Calculated properties

When a Ga atom (bonded to 4 O at 1.83 to 1.89 Å) (the higher in coupling of 2 such) in amorphous mixed oxide of indium, gallium and zinc in the atomic proportions 1:4:1 (defect-free, quenched sample 3) is calculated with LAK on r2SCAN geometries (remark: such values missed their lab check; a learned potential made the glass), the quadrupole coupling C_Q of ⁷¹Ga is -12.6 MHz.
We ran LAK on r2SCAN geometries on a Ga atom (bonded to 5 O; to 6 O without the defect; 3.85 Å from the defect) at interstitial H (charge -1; as a hydroxyl; nearest metals Zn at 2.2 Å, Ga at 2.6 Å, Ga at 2.7 Å, Ga at 2.8 Å and Ga at 2.9 Å) in amorphous GaZnO_x (Ga/Zn = 5/1) (remark: such values missed their lab check; a learned potential made the glass; metals trap two of the electrons; includes a lasting rearrangement of the glass) and found that its quadrupole coupling C_Q of ⁷¹Ga is 24.3 MHz.
We ran DFT (r2SCAN) on a Ga atom (bonded to 4 O; to 5 O without the defect; 2.22 Å from the defect) at an O vacancy holding one H (charge +1; as H on metal; the missing O was bonded to 3 Ga; nearest metals Ga at 1.9 Å, Ga at 2.2 Å, Ga at 2.6 Å, Ga at 2.7 Å and Ga at 2.9 Å) in a-Ga$_2$O$_3$ (remark: such values missed their lab check; a learned potential made the glass) and found that its quadrupole coupling C_Q of ⁷¹Ga is 28.4 MHz and its field-gradient asymmetry η is 0.22.
When a Ga atom (bonded to 4 O at 1.80 to 1.88 Å) in amorphous GaZnO_x (Ga/Zn = 2/1) (defect-free, quenched sample 7) is calculated with LAK on r2SCAN geometries (remark: such values missed their lab check; a learned potential made the glass), the quadrupole coupling C_Q of ⁷¹Ga is -9.6 MHz.
When a Ga atom (bonded to 5 O; 2.77 Å from the defect) at interstitial H (charge +1; as a hydroxyl; nearest metals Ga at 2.5 Å, Ga at 2.6 Å, In at 2.8 Å, Ga at 2.8 Å and In at 2.9 Å) in amorphous InGaO_x (In/Ga = 1/5) is calculated with HSE06 on r2SCAN geometries (remark: such values missed their lab check; a learned potential made the glass), the quadrupole coupling C_Q of ⁷¹Ga is 14.4 MHz.
When a Ga atom (bonded to 4 O at 1.80 to 1.91 Å) in amorphous GaZnO_x (Ga/Zn = 1/1) (defect-free, quenched sample 3) is calculated with r2SCAN with semicore states (remark: such values missed their lab check; a learned potential made the glass; the sign means little, as η is near 1), the quadrupole coupling C_Q of ⁷¹Ga is 16.1 MHz.
We ran LAK on r2SCAN geometries on a Ga atom (neighbours O at 1.82, 1.83, 1.85 and 1.93 Å; nearest metal In at 3.03 Å; 2.91 Å from the defect) at interstitial H (charge +1; as a hydroxyl; nearest metals Ga at 2.4 Å, Ga at 2.5 Å, Ga at 2.9 Å, Ga at 2.9 Å and In at 3.4 Å) in amorphous mixed oxide of indium, gallium and zinc in the atomic proportions 2:3:1 (remark: such values missed their lab check; a learned potential made the glass) and found that its quadrupole coupling C_Q of ⁷¹Ga is 19.2 MHz and its field-gradient asymmetry η is 0.17.
We ran LAK on r2SCAN geometries on a Ga atom (bonded to 4 O; 1.93 Å from the defect) at an O vacancy (charge +2; the missing O was bonded to 1 In, 1 Ga and 1 Zn; nearest metals Ga at 1.9 Å, Zn at 2.1 Å, In at 3.0 Å, In at 3.1 Å and In at 3.4 Å) in amorphous In-Ga-Zn oxide (In:Ga:Zn = 1:2:1) (remark: such values missed their lab check; a learned potential made the glass; the structure isn't a minimum in HSE06; includes a lasting rearrangement of the glass) and found that its quadrupole coupling C_Q of ⁷¹Ga is -19.0 MHz.
When a Ga atom (bonded to 4 O; 3.88 Å from the defect) at an O vacancy (charge 0; the missing O was bonded to 3 Ga; nearest metals Ga at 1.6 Å, Ga at 2.0 Å, Ga at 2.1 Å, In at 3.3 Å and Ga at 3.4 Å) in amorphous InGaO_x (In/Ga = 1/2) is calculated with LAK on r2SCAN geometries (remark: such values missed their lab check; a learned potential made the glass; includes a lasting rearrangement of the glass), the quadrupole coupling C_Q of ⁷¹Ga is -17.8 MHz.
We ran HSE06 on r2SCAN geometries on a Ga atom (bonded to 5 O; 2.90 Å from the defect) at interstitial H (charge -1; as H on metal; nearest metals Ga at 1.5 Å, Ga at 1.7 Å, Ga at 2.9 Å, In at 3.0 Å and In at 3.3 Å) in amorphous InGaO_x (In/Ga = 1/1) (remark: such values missed their lab check; a learned potential made the glass; usually not the lowest form at this charge) and found that its quadrupole coupling C_Q of ⁷¹Ga is -12.1 MHz.